At the DFT (r2SCAN) level, KSc₂₁Zr₄As₂₀Te₁₀ (space group C2/m) shows an average volume per atom of 25.5 Å^3/atom.
According to RPBE, the (001) surface of CaCo7Si3 (space group P4/nmm) has a hydrogen adsorption energy calculated with the RPBE functional of -0.15 eV.